1. Zn3TeSe2 [Imm2]: r²SCAN with spin-orbit coupling energy separation between the valence-band maximum and the split-off band in r2SCAN 0.561 eV, spin splitting at the top of the valence band with the r2SCAN meta-GGA 0.000 meV, coefficient of the k-linear term in the valence-band-edge spin splitting calculated with r2SCAN 0.09 eV Å, Rashba-like share of the spin pattern at the top of the valence band (r2SCAN meta-GGA) 24 %, single-axis spin fraction at the valence band edge in r²SCAN 92 %
2. Zn5Se4S [I-4]: r²SCAN with spin-orbit coupling energy separation between the valence-band maximum and the split-off band in r2SCAN 0.316 eV, spin splitting at the top of the valence band with the r2SCAN meta-GGA 0.000 meV, coefficient of the k-linear term in the valence-band-edge spin splitting calculated with r2SCAN 0.02 eV Å, Rashba-like share of the spin pattern at the top of the valence band (r2SCAN meta-GGA) 0.00 %, CBM spin splitting (r2SCAN) 0.000 meV
3. chalcopyrite ZnSiAs2 [I-42d]: r²SCAN with spin-orbit coupling energy separation between the valence-band maximum and the split-off band in r2SCAN 0.284 eV, spin splitting at the top of the valence band with the r2SCAN meta-GGA 0.000 meV, coefficient of the k-linear term in the valence-band-edge spin splitting calculated with r2SCAN 0.23 eV Å, Rashba-like share of the spin pattern at the top of the valence band (r2SCAN meta-GGA) 0.00 %, single-axis spin fraction at the valence band edge in r²SCAN 50 %